Calculated properties

methylated amorphous SiO2 (a model of SiOCH), with 2.8 Si-CH3 and 1.4 OH per nm², reaction Ru(PhEt)(Et-chd) → Ru(PhEt)* + Et-chd (Ru(PhEt)(Et-chd) = (1-ethyl-1,4-cyclohexadiene)(ethylbenzene)ruthenium) at a full inhibitor layer of bis(dimethylamino)dimethylsilane (bound by SiMe2(NMe2)2 + H* → SiC4H12N* + C2H7N; 0.7 per nm²), 1.45 nm² cell / rev-vdW-DF2//r2SCAN+rVV10 (remark: not checked against measurements; a spectator ligand has slipped on or left its metal; one patch of a glass that a learned potential made; the slab may have a lower form) / reaction energy (from the separated reactants to the separated products): 3.35 eV
hydrogenated a-SiCN containing 39 atom % H (Si36N22C28H54 supercell), reaction Si-C + HBr → Si-Br + H-C of one molecule with one Si-C bond, one bond selected for low E_TS, r = 1.92 Å, θ(Si–C–X) = 93°/102°/146°, nearest neighbors of attacked Si: 2 N and 2 C, of leaving C: 1 H and 3 Si / r2SCAN+rVV10 (remark: this method missed its lab check on reaction energies; the glass is a bond-switching model) / reaction energy (from the free gas and the empty glass, negative if favourable): -0.99 eV